Si(111) with one H on each top Si atom, etch step H2O2(g) → H2O (near the surface, with no covalent bond to it) + O (on its neighbour Si and the site's own Si), with the surface's Si-Si (the named bond) parted (the first reaction of H2O2 near the Si-Si back bond of (*Si)2Si(OH)2; once the site has reacted with 1 H2O), surface unit cell of 1.15 nm² | r²SCAN+rVV10 | difference in zero-point energy between the transition state and the adsorbed state (TS minus adsorbed) -0.05 eV | ΔZPE‡ (separated reactants → TS) 0.03 eV | ZPE correction to E_ads before reaction 0.07 eV | ΔZPE of reaction (separated reactants → product) 0.07 eV
H-terminated Ge(110) (one H per surface Ge atom), etch step (*Ge)(*GeH)2GeH + H2O(g) + H2O(g) → (*GeH)2GeH(OH) + *GeH + H2O(g) (H2O breaking the Ge-Ge back bond, with a second H2O as the proton's relay), 1.36 nm² supercell | r²SCAN+rVV10 | zero-point energy term ΔZPE in the reaction barrier from the adsorbed state -0.10 eV | zero-point correction to the barrier measured from the separated reactants 0.02 eV | ΔE_ZPE (coadsorption of both molecules, before reaction) 0.12 eV | zero-point contribution to ΔE_rxn from separated reactants to separated products -0.02 eV
α-cristobalite SiO2(101) with 4.9 single silanols per nm², reaction O-H* + Ru(EtCp)(dmpd) → O-Ru(EtCp)* + Hdmpd (first ligand exchange; dmpd = 2,4-dimethylpentadienyl), 1.63 nm² cell | r²SCAN+rVV10 | ZPE shift of the forward reaction barrier, from the adsorbed state -0.03 eV | difference in zero-point energy between the transition state and the separated reactants -0.02 eV | ZPE(adsorbed state before reaction) − ZPE(separated reactants) 0.00 eV | zero-point vibrational energy (ZPVE) correction to the reaction energy between separated reactants and separated products -0.02 eV
beta-Si3N4 (0001) surface, 6.0 NH2/nm² + 6.0 NH/nm², reaction N-WCl4* + NH3 → N-WCl3(NH2)* + HCl (co-reactant's ligand exchange; following N-H* + WCl5 → N-WCl4* + HCl; the grafted W is bonded to one N of the surface; one surface proton has also moved), surface cell area 1.50 nm² | r²SCAN+rVV10 | ZPE shift of the forward reaction barrier, from the adsorbed state -0.02 eV | difference in zero-point energy between the transition state and the separated reactants 0.10 eV | ZPE(adsorbed state before reaction) − ZPE(separated reactants) 0.12 eV | zero-point vibrational energy (ZPVE) correction to the reaction energy between separated reactants and separated products -0.08 eV